First-principles data

When VNaH<sub>3</sub>BP<sub>2</sub>O<sub>10</sub> in C2/c, monoclinic is calculated with r2SCAN+U, the effective mass of electrons at an angle of 6° to the crystallographic c axis is 35 mₑ and the effective mass of electrons along the crystallographic b axis is 42 mₑ.
When GaTe in C2/m is calculated with r2SCAN+rVV10, the effective mass of electrons along the crystallographic b axis is 0.20 mₑ, the electron effective mass along a direction 9° from [101] is 0.40 mₑ and the electron effective mass along a direction 14° from [10−1] is 1.3 mₑ.